DFT results

Compound; Space group; Case; Theory; Calculated energy band gap [eV]
Ca₂IrZnC; P4/mmm; at 20 GPa; DFT (LDA); 0.0